Calculated properties

| crystal | theory | remark | activation energy from the adsorbed reactant [eV] |
|---|---|---|---|
| dissociation of adsorbed SiBrCl2 into adsorbed SiCl2 and Br on Si/Ti-terminated C54 TiSi2(131) (a < b < c setting) | rev-vdW-DF2 | this method missed its lab check | 0.02 |